DFT results

[DFT-PBEsol] W3PdGe2Si3 (space group #42): density of states within about 0.4 eV of the Fermi level = 0.540 states/eV per atom
[DFT-PBE] PbCdTe2 (space group #166) (remark: doubtful): density of states within about 0.4 eV of the Fermi level = 0.149 states/eV per atom
[DFT (LDA)] Pt2Si3 (space group #194), (0001) surface, 18.1 Å thick layer: density of states within about 0.2 eV of the Fermi level = 0.317 states/eV per atom
[DFT-PBEsol] CdZnSiO4 (space group #24), F replacing O (site 2 of 2), 1/16 substitution: lattice constant a = 6.703 Å, lattice constant b = 7.254 Å, lattice constant c = 7.455 Å, mean distance from the doped site to its nearest neighbour = 1.669 Å, change in volume per atom = 3.529 %
[DFT-PBE] B27 titanium monosilicide, (100) surface, 12.9 Å thick layer: work function = 2.9 eV
[DFT-r2SCAN] wurtzite InAs (space group P63mc), (11-20) surface, 8.6 Å film: ionization potential = 5.3 eV [experiment: InAs (F-43m): ionisation energy 5.3 eV (photoemission threshold)]
[DFT-PBE] SnSi5Ge6 (space group #6), neutral O at an interstitial site, 24-atom simulation cell: largest shift of a host atom = 0.461 Å
[DFT-PBE] FeCoPt2 (space group #47), (110) surface, 6.6 Å thick layer (remark: doubtful): net moment = 1.5 μB per atom
[r2SCAN+rVV10] Fe3Pt4Ni5 (space group #47), Zn replacing Pt (site 1 of 2), doped with 25% zinc: density of states within about 0.4 eV of the Fermi level = 0.611 states/eV per atom, spin polarisation near the Fermi level = -53.48 %, net spin moment of the cell = 14.46 μB, largest spin moment on one atom = 3.383 μB
[HSE06@PBE] MgO (magnesium monoxide), (110) thin film, ~7 Å thick, outermost Mg replaced by Zn: ionization potential = 7.1 eV
[DFT (LDA)] orthorhombic nickel monogermanide (space group #62), (010) surface, 3.5 Å thick layer: work function = 5.0 eV
[DFT-r2SCAN] MgCN2 (magnesium carbodiimide) (space group #166), neutral Mg vacancy, 32-atom simulation cell: mean outward shift of the defect site's first shell of neighbours = 0.158 Å, largest shift of a host atom = 0.167 Å
[DFT-r2SCAN] ordered Mg0.25Cd0.5Zn0.25S (space group #156), neutral Zn vacancy, 32-atom simulation cell: net spin moment of the cell = 1.999 μB, largest spin moment on one atom = 0.360 μB
[DFT-PBE] ordered PbZr0.5Ti0.5O3 (space group #38), (010) surface, 12.0 Å thick layer: mean distance to the nearest neighbour = 2.026 Å, distance between the film's outermost nuclei = 11.60 Å, shortest distance between two atoms = 1.735 Å
[DFT-HSE06] PtS2 (platinum disulphide) (space group #164), freestanding sheet, layer count 1: ionization potential = 7.0 eV
[WC] HfNb2CN2 (space group #164), neutral Nb-on-Hf antisite defect, 24-atom simulation cell: density of states within about 0.4 eV of the Fermi level = 0.380 states/eV per atom
[PBEsol+SOC] LaIrSi3 (space group #107), (100) surface, 8.6 Å thick layer: density of states within about 0.2 eV of the Fermi level = 0.465 states/eV per atom
[DFT-r2SCAN] zinc-blende SnC (space group F-43m), (110) surface, 8.9 Å film, hydrogen-capped: ionization potential = 4.6 eV
[DFT-PBEsol] IrPtSi2 (space group #11), (010) surface, 3.5 Å thick layer: mean distance to the nearest neighbour = 2.346 Å, distance between the film's outermost nuclei = 2.421 Å, shortest distance between two atoms = 2.335 Å
[DFT (LDA)] SiGeN2O (space group #9) (remark: doubtful: it includes the strain energy of another functional's geometry): energy of formation = -1.3 eV per atom
[GLLB-SC] ordered Cd0.75Zn0.25Te0.5Se0.5 (space group #35): mean electron mass = 0.10 electron masses
[DFT-r2SCAN] ordered In0.5Ga0.5N (space group #122), Cd replacing Ga, 1/8 substitution: lattice constant a = 4.788 Å, lattice constant c = 9.552 Å, mean distance from the doped site to its 4 nearest neighbours = 2.206 Å, change in volume per atom = 1.991 %
[PBE+D3] Li3Sb (space group P63/mmc), (11-20) surface, 4.6 Å film: electron affinity = 2.6 eV [experiment: Li3Sb (hexagonal, P63/mmc): electron affinity 2.9 eV (n-type)]
[r2SCAN+D3(BJ)] In3GaTe2Se2 (space group P3m1), neutral In-on-Ga antisite, 32-atom cell, from the pure elements (remark: doubtful: it includes the strain energy of another functional's geometry): defect formation energy = 0.0 eV